Crystal  Space group  Functional  Result
rhombohedral Sn2(SO4)3  #148  r2SCAN+rVV10  tin phonon band centre 153 cm⁻¹; sulfur phonon band centre 678 cm⁻¹; oxygen phonon band centre 509 cm⁻¹
orthorhombic RbF·H2O  #62  r²SCAN  rubidium phonon band centre 77 cm⁻¹; oxygen phonon band centre 330 cm⁻¹; hydrogen phonon band centre 1723 cm⁻¹; fluorine phonon band centre 196 cm⁻¹
La3Au3Bi4  I-43d  r2SCAN+rVV10  lanthanum phonon band centre 99 cm⁻¹; gold phonon band centre 78 cm⁻¹; bismuth phonon band centre 85 cm⁻¹
tetragonal ordered Hg0.5Cd0.5S  #115  r2SCAN+rVV10  mercury phonon band centre 56 cm⁻¹; cadmium phonon band centre 98 cm⁻¹; sulfur phonon band centre 246 cm⁻¹
rhombohedral HgGa4Sb4Te  #160  r2SCAN+rVV10  phonon band centre 134 cm⁻¹; Debye temperature from the mean phonon frequency 257 K; largest phonon DOS gap 19 cm⁻¹; ZPE 24.9 meV per atom; specific heat cv at 298 K 0.218 J/(g K)
tetragonal Sr6N2Te3  #139  r2SCAN+rVV10  strontium phonon band centre 114 cm⁻¹; nitrogen phonon band centre 364 cm⁻¹; tellurium phonon band centre 85 cm⁻¹
Pb2CdO2Br2  C2/m  r2SCAN+rVV10  lead phonon band centre 82 cm⁻¹; cadmium phonon band centre 114 cm⁻¹; oxygen phonon band centre 365 cm⁻¹; bromine phonon band centre 91 cm⁻¹
rhombohedral Sc7BCl12  #146  r²SCAN  phonon band centre 208 cm⁻¹; Debye temperature from the mean phonon frequency 398 K; largest phonon DOS gap 158 cm⁻¹; ZPE 38.6 meV per atom; specific heat cv at 298 K 0.604 J/(g K)
CrVO4-type VPO4  Cmcm  r2SCAN+U  vanadium phonon band centre 290 cm⁻¹; phosphorus phonon band centre 639 cm⁻¹; oxygen phonon band centre 532 cm⁻¹
ZnO  P63mc  r²SCAN  zinc phonon band centre 185 cm⁻¹; oxygen phonon band centre 453 cm⁻¹
triclinic MgFeF6  #2  r2SCAN+U  magnesium phonon band centre 314 cm⁻¹; iron phonon band centre 345 cm⁻¹; fluorine phonon band centre 296 cm⁻¹
monoclinic SnSi2O6  #15  r²SCAN  tin phonon band centre 212 cm⁻¹; silicon phonon band centre 594 cm⁻¹; oxygen phonon band centre 525 cm⁻¹
tetragonal Mg2RuO4  #91  r²SCAN  magnesium phonon band centre 341 cm⁻¹; ruthenium phonon band centre 253 cm⁻¹; oxygen phonon band centre 460 cm⁻¹
elpasolite Rb2NaFeF6  -  r2SCAN+U  rubidium phonon band centre 88 cm⁻¹; sodium phonon band centre 215 cm⁻¹; iron phonon band centre 284 cm⁻¹; fluorine phonon band centre 257 cm⁻¹
alpha-Cu2P2O7  C2/c  r²SCAN  copper phonon band centre 201 cm⁻¹; phosphorus phonon band centre 637 cm⁻¹; oxygen phonon band centre 522 cm⁻¹
Ba2SnSe2S2  P21/m  r2SCAN+rVV10  barium phonon band centre 79 cm⁻¹; tin phonon band centre 154 cm⁻¹; selenium phonon band centre 110 cm⁻¹; sulfur phonon band centre 221 cm⁻¹